DFT results

With HSE06, we obtain for the (10-11) surface of Ga3MgPt3 (R-3) (11.0 Å thin film) (remark: doubtful: it includes the strain energy of another functional's geometry) a surface formation energy of 1.30 J m-2.